DFT results

Q: What does rev-vdW-DF2 give for BiSr$_4$Rb$_3$KAs$_3$ in I4mm (remark: doubtful: it includes the strain energy of another functional's geometry)?
A: The KRb$_3$Sr$_4$Bi$_4$–KRb$_3$Sr$_4$As$_4$ mixing energy (I4mm endmembers as reference) is 8.938 meV per atom.